Calculated properties

Q: What does HSE06 give for Bi2NiGaO6 (space group R3)?
A: The theoretical E_g^dir is 1.28 eV and the theoretical E_g^SOC is 1.02 eV.